Be2Zn3Se2Te3 (No. 160)
functional: DFT-PBEsol
hole effective mass (harmonic mean over directions): 0.272 m_e

LiZnCl3 (No. 36)
functional: vdW-DF-C09
hole effective mass (harmonic mean over directions): 1.341 m_e

Mg6Te5Se (C2/m), -1.2% uniaxial strain along [010]
functional: DFT-PBEsol
hole effective mass (harmonic mean over directions): 0.321 m_e
E_strain: 0.962 meV/atom
tension-positive uniaxial stress: -1.024 GPa

Sc3AlGaN5 (No. 44)
functional: DFT-PBEsol
hole effective mass (harmonic mean over directions): 0.423 m_e
isotropic shear modulus μ (Hill approximation): 141.0 GPa
Young's modulus E in the Hill approximation: 347.6 GPa
Poisson's ratio from the Hill-averaged bulk and shear moduli: 0.232
v_L (polycrystal): 9.158 km/s

Cs2AgBiBr6 (Fm-3m), at 3 GPa
functional: DFT-PBEsol
hole effective mass (harmonic mean over directions): 0.294 m_e

MgCd2Zn3S6 (No. 156), (11-20) plane strained biaxially by +2%
functional: GLLB-SC
hole effective mass (harmonic mean over directions): 0.661 m_e

ScInO3 (P63/mmc)
functional: DFT-PBEsol
remark: doubtful
hole effective mass (harmonic mean over directions): 0.671 m_e

Cs2Ca2PAs (No. 99)
functional: DFT-r2SCAN
hole effective mass (harmonic mean over directions): 1.200 m_e
median optical transition energy E_med: 4.213 eV

C6H12O6Re2S2 (No. 2), at p = 8 GPa
functional: rVV10
remark: doubtful
hole effective mass (harmonic mean over directions): 3.670 m_e

Sr2AlNbO6 (No. 123)
functional: HLE17
remark: doubtful
hole effective mass (harmonic mean over directions): 1.446 m_e

MgPb3SnTe5 (No. 166), R3m chemical order, 14% hetero-pairs
functional: DFT-PBEsol
hole effective mass (harmonic mean over directions): 0.145 m_e
relative energy vs. the R3m ordering with 29% heteroatomic pairs: 4.600 meV/atom

Sn3S4Se2, sheet, +3% biaxial strain in its plane
functional: DFT-PBEsol
hole effective mass (harmonic mean over directions): 0.432 m_e
E_strain: 17.69 meV/atom
mean in-plane 2D stress (positive = tensile): 2.272 N/m

MgVO3 (No. 63), (100) plane strained biaxially by +2.4%
functional: DFT-HSE06
hole effective mass (harmonic mean over directions): 4.988 m_e
largest single-site spin moment (m_max): 1.032 μ_B
E_strain: 13.29 meV/atom
average in-plane stress (tensile positive): 6.379 GPa

Ti4PtS10 (No. 12), lattice parameters set to Sn4PtS10 values
functional: rev-vdW-DF2
hole effective mass (harmonic mean over directions): 1.135 m_e

ZnBr2 (No. 122)
functional: DFT-r2SCAN
hole effective mass (harmonic mean over directions): 0.941 m_e

Cs3KRb2O6 (Imm2), -1.2% biaxial strain in the (001) plane
functional: N12
hole effective mass (harmonic mean over directions): 2.292 m_e

Cs5AuO2Te (No. 123), [001] axis strained by +1.5%, remaining dimensions unchanged
functional: SCAN+rVV10
remark: doubtful
hole effective mass (harmonic mean over directions): 1.980 m_e

In2Al3P5 (R3m), +2% biaxial strain in the (0001) plane
functional: DFT-PBEsol
hole effective mass (harmonic mean over directions): 0.287 m_e
E_strain: 8.765 meV/atom
average in-plane stress (tensile positive): 3.084 GPa

AgCd2GaS4 (No. 31), (001) plane strained biaxially by -3%
functional: DFT-r2SCAN
hole effective mass (harmonic mean over directions): 0.505 m_e
E_strain: 13.89 meV/atom
average in-plane stress (tensile positive): -3.026 GPa

SnPt2S3Se3 (No. 156)
functional: r²SCAN+D3(BJ)
hole effective mass (harmonic mean over directions): 1.105 m_e

C6H18BGaO (P21/c), at 1 GPa
functional: optB88-vdW
hole effective mass (harmonic mean over directions): 3.767 m_e

Cd3PbS2Te2 (No. 160)
functional: r²SCAN+rVV10
hole effective mass (harmonic mean over directions): 0.344 m_e

Lu2C3N6 (No. 12)
functional: DFT-r2SCAN
remark: doubtful
hole effective mass (harmonic mean over directions): 1.433 m_e

Te2Se (No. 186), [0001] axis strained by +3%, remaining dimensions unchanged
functional: HSE06+D3
remark: doubtful
hole effective mass (harmonic mean over directions): 0.417 m_e

K5AgO2Se (P4/mmm), -2% uniaxial strain along [001]
functional: r²SCAN+rVV10
remark: doubtful
hole effective mass (harmonic mean over directions): 2.074 m_e

Pb2SeBr2 (No. 166)
functional: DFT (LDA)
hole effective mass (harmonic mean over directions): 0.503 m_e

LaYAl2O6 (No. 44), at p = 6 GPa
functional: DFT-r2SCAN
remark: doubtful
hole effective mass (harmonic mean over directions): 1.057 m_e

Li2CdSiSe4 (No. 121)
functional: TASK
hole effective mass (harmonic mean over directions): 1.480 m_e

WSSe (No. 6)
functional: r²SCAN+D3(BJ)
hole effective mass (harmonic mean over directions): 0.732 m_e

Cd3Al2S5Se (R3)
functional: DFT-PBEsol
hole effective mass (harmonic mean over directions): 0.913 m_e

C4H20B4Cl2N2O6 (No. 2), ε_[010] = +0.8%, uniaxial
functional: HSE06+D3
remark: doubtful
hole effective mass (harmonic mean over directions): 5.518 m_e

C10H12O8 (No. 2), at p = 2 GPa
functional: HLE16
remark: doubtful
hole effective mass (harmonic mean over directions): 6.403 m_e